Calculated properties

| Crystal | Functional | Remark | Result |
|---|---|---|---|
| non-crystalline Ga9Ge28Se63 | r²SCAN+D3 | a learned potential made the glass | formation energy -0.270 eV/atom |
| non-crystalline 55Al2O3·29.5BaO·15.5HfO2 | r2SCAN | a learned potential made the glass | static dielectric constant 10.3 |
| non-crystalline (In2O3)0.263(ZnO)0.496(Ga2O3)0.241 | r²SCAN with HSE06's shift | a learned potential made the glass | refractive index at 633 nm 2.037 |
| non-crystalline 62.9La2O3·27.6Al2O3·9.5SiO2 | r2SCAN | a learned potential made the glass | static dielectric constant 19.6 |
| non-crystalline C64H36 (at.%, 1.629 g/cm3) | r²SCAN+rVV10 | a learned potential made the glass | Young's modulus 83.2 GPa; mean coordination 3.22; mean bond length 1.439 Å; formation energy 0.167 eV/atom; pressure 0.62 GPa |
| non-crystalline Ge18Si20Te62 | r²SCAN with HSE06's shift | a learned potential made the glass | refractive index at 1550 nm 3.496 |
| non-crystalline Si0.58Ta0.28Y0.14O1.123N0.632 | HSE06 | a learned potential made the glass | theoretical gap with tail states 3.63 eV |
| amorphous Si64Na23P7Ba6 oxide | r²SCAN with HSE06's shift | a learned potential made the glass | theoretical Tauc gap 6.50 eV; refractive index at 633 nm 1.502 |
| non-crystalline Si0.73Al0.27O1.333N0.354 | r2SCAN | a learned potential made the glass | static dielectric constant 5.83 |
| non-crystalline Ge40Sb29Se31 | r²SCAN+rVV10 | a learned potential made the glass | density 5.329 g/cm³; Young's modulus 37.8 GPa; mean coordination 3.17; mean bond length 2.594 Å; formation energy -0.00978 eV/atom |
| amorphous Ta86Zn14 oxide | r²SCAN with HSE06's shift | a learned potential made the glass | theoretical Tauc gap 4.69 eV; refractive index at 633 nm 2.099 |
| non-crystalline 59.5ZrO2·19.6Al2O3·13.9HfO2·7Y2O3 | r²SCAN+rVV10 | a learned potential made the glass | density 5.368 g/cm³; Young's modulus 141 GPa; mean coordination of the cations 5.92; mean bond length 2.075 Å; formation energy -3.56 eV/atom |
| non-crystalline 62.2Ta2O5·31.9MgO·5.9Al2O3 | r2SCAN | a learned potential made the glass | static dielectric constant 17.5 |
| non-crystalline Si22B13C55N10 (2.681 g/cm3) | r²SCAN+rVV10 | a learned potential made the glass | Young's modulus 273 GPa; mean coordination 3.52; mean bond length 1.686 Å; formation energy 0.170 eV/atom; pressure -0.16 GPa |
| non-crystalline Hf0.4Y0.23Al0.21Zr0.16O1.599N0.12 | r²SCAN with HSE06's shift | a learned potential made the glass | theoretical Tauc gap 4.36 eV; refractive index at 633 nm 2.080 |
| amorphous hafnium aluminum oxynitride (Al/(Hf+Al) = 0.13, N/(N+O) = 0.35) | r²SCAN+rVV10 | a learned potential made the glass | density 9.214 g/cm³; Young's modulus 161 GPa; mean coordination of the cations 5.78; mean bond length 2.100 Å; formation energy -2.92 eV/atom |